DFT results

Crystal & System & Method & Remark & Result \\
\hline
amorphous phase of GeS₂ & reaction Ge-S + H2O → Ge-OH + H-S of one molecule with one Ge-S bond, at one 2.15 Å bond picked for a low transition state, with the attacked Ge bonded to 3 S, and the leaving S to 2 Ge at an angle of 105° to the bond & PBE0-D3(BJ) on r²SCAN+rVV10 geometries & a learned potential made the glass & computed Eg(Γ) before the molecule arrives 2.79 eV; computed zone-centre energy gap of the cell before the neighbouring molecule reacts 3.19 eV \\
amorphous SiOCN containing 11 atomic percent hydrogen (modeled as Si₄₀O₄₀N₁₈C₁₀H₁₄) & reaction Si-N + NH3 → Si-NH2 + H-N of one molecule with one Si-N bond, at one 1.73 Å bond picked as typical, with the attacked Si bonded to 2 O, 1 N and 1 C, and the leaving N to 3 Si at angles of 116° and 118° to the bond & r²SCAN+rVV10 & the glass is a bond-switching model; the attacked bond doesn't fully break; a higher saddle may lie on the way & computed E_LUMO − E_HOMO at Γ for the TS cell 4.48 eV \\
amorphous SiBCN containing 8 atomic percent hydrogen (modeled as Si₂₈B₂₄N₅₄C₈H₁₀) & reaction Si-N + NH3 → Si-NH2 + H-N of one molecule with one Si-N bond, at one 1.74 Å bond picked as typical, with the attacked Si bonded to 4 N, and the leaving N to 1 B and 2 Si at angles of 116° and 121° to the bond & PBE0-D3(BJ) on r²SCAN+rVV10 geometries & the glass is a bond-switching model; this glass's gap and easiest reactions may be those of defects & computed Eg(Γ) before the molecule arrives 4.30 eV; computed zone-centre energy gap of the cell before the neighbouring molecule reacts 4.27 eV \\
borophosphosilicate glass with a 3:2:14 molar ratio of boron to phosphorus to silicon (model composition Si₂₈B₆P₄O₇₅) & reaction P-O + HF → P-F + H-O of one molecule with one P-O bond, at one 1.56 Å bond picked for a low transition state, with the attacked P bonded to 4 O, and the leaving O to 1 P and 1 Si at an angle of 147° to the bond & PBE0-D3(BJ) on r²SCAN+rVV10 geometries & the glass is a bond-switching model; the highest of 3 saddles; the H passes by way of another atom; a higher saddle may lie on the way & computed E_LUMO − E_HOMO at Γ for the TS cell 7.63 eV \\
amorphous HfAl2O5 & reaction Hf-O + HF → Hf-F + H-O of one molecule with one Hf-O bond, at one 2.01 Å bond picked for a low transition state, with the attacked Hf bonded to 6 O, and the leaving O to 2 Al and 1 Hf at angles of 107° and 136° to the bond & PBE0-D3(BJ) on r²SCAN+rVV10 geometries & a learned potential made the glass & computed Eg(Γ) before the molecule arrives 6.43 eV \\
amorphous phase of Zr₂Al₂O₇ & reaction Zr-O + H2O → Zr-OH + H-O of one molecule with one Zr-O bond, at one 2.18 Å bond picked for a low transition state, with the attacked Zr bonded to 6 O, and the leaving O to 3 Zr at angles of 104° and 133° to the bond & r²SCAN+rVV10 & a learned potential made the glass; the attacked bond doesn't fully break & computed cell bandgap at the Γ point after the reaction 3.94 eV \\
amorphous phase of Ta₂O₅ & reaction Ta-O + H2 → Ta-H + H-O of one molecule with one Ta-O bond, at one 2.05 Å bond picked as typical, with the attacked Ta bonded to 6 O, and the leaving O to 3 Ta at angles of 108° and 124° to the bond & r²SCAN+rVV10 & a learned potential made the glass; reducing the cations instead may be far more favourable; the attacked bond doesn't fully break; a higher saddle may lie on the way & computed E_LUMO − E_HOMO at Γ for the TS cell 3.39 eV \\
amorphous SiCN:H with a hydrogen content of 39 at.% (simulation cell Si₃₆N₂₂C₂₈H₅₄) & reaction Si-N + CH3OH → Si-OCH3 + H-N of one molecule with one Si-N bond, at one 1.76 Å bond picked as typical, with the attacked Si bonded to 4 N, and the leaving N to 1 H and 2 Si at angles of 112° and 113° to the bond & r²SCAN+rVV10 & the glass is a bond-switching model & computed Eg(Γ) before the molecule arrives 3.89 eV; computed zone-centre energy gap of the cell before the neighbouring molecule reacts 3.92 eV; computed cell bandgap at the Γ point after the reaction 3.85 eV \\
organosilicate glass (SiCOH) with one methyl group to each Si (modelled as Si22C22O33H66) & reaction Si-O + HF → Si-F + H-O of one molecule with one Si-O bond, at one 1.64 Å bond picked for a low transition state, with the attacked Si bonded to 2 O and 2 C, and the leaving O to 2 Si at an angle of 137° to the bond & PBE0-D3(BJ) on r²SCAN+rVV10 geometries & the glass is a bond-switching model; the highest of 2 saddles & computed E_LUMO − E_HOMO at Γ for the TS cell 7.56 eV \\
amorphous HfO2 & reaction Hf-O + NH3 → Hf-NH2 + H-O of one molecule with one Hf-O bond, at one 2.04 Å bond picked as typical, with the attacked Hf bonded to 6 O, and the leaving O to 3 Hf at angles of 103° and 140° to the bond & PBE0-D3(BJ) on r²SCAN+rVV10 geometries & a learned potential made the glass & computed Eg(Γ) before the molecule arrives 6.45 eV; computed zone-centre energy gap of the cell before the neighbouring molecule reacts 6.46 eV \\
amorphous phase of SrTiO₃ & reaction Ti-O + H2O → Ti-OH + H-O of one molecule with one Ti-O bond, at one 1.83 Å bond picked as typical, with the attacked Ti bonded to 5 O, and the leaving O to 2 Ti and 2 Sr at angles of 90°, 94° and 129° to the bond & PBE0-D3(BJ) on r²SCAN+rVV10 geometries & a learned potential made the glass; the attacked bond doesn't fully break & computed E_LUMO − E_HOMO at Γ for the TS cell 5.42 eV; computed cell bandgap at the Γ point after the reaction 5.48 eV \\
p-OSG (SiCOH) with 2 CH3 per 3 Si (cell composition Si₂₇C₁₈O₄₅H₅₄) & reaction Si-O + HBr → Si-Br + H-O of one molecule with one Si-O bond, at one 1.63 Å bond picked for a low product, with the attacked Si bonded to 3 O and 1 C, and the leaving O to 2 Si at an angle of 151° to the bond & PBE0-D3(BJ) on r²SCAN+rVV10 geometries & the glass is a bond-switching model & computed Eg(Γ) before the molecule arrives 7.77 eV; computed zone-centre energy gap of the cell before the neighbouring molecule reacts 7.53 eV; computed E_LUMO − E_HOMO at Γ for the TS cell 6.58 eV; computed cell bandgap at the Γ point after the reaction 7.59 eV \\